First-principles data

## one palladium atom incorporated on the cobalt sublattice of CoAl at 2.1 Å below the Al/Co-terminated (110) face
rev-vdW-DF2 results
z(Pd) − z(top atoms of clean surface): -2.10 Å
off-center displacement of Pd: 0.04 Å
shortest Pd–Al distance: 2.52 Å
shortest Pd–Co distance: 2.78 Å
QTAIM charge of Pd: -1.84 e
maximal displacement magnitude among host atoms: 0.16 Å